Compound; Symmetry; Theory; Density of states within about 0.4 eV of the Fermi level [states/eV per atom]; Shear modulus (Hill average) [GPa]; Young's modulus (Hill average) [GPa]; Elastic constant C11 [GPa]; Elastic constant C12 [GPa]; Elastic constant C13 [GPa]
Ca3TaNb3N8; R-3m; DFT-PBEsol; 0.245; 134.0; 323.9; 418.4; 93.85; 82.43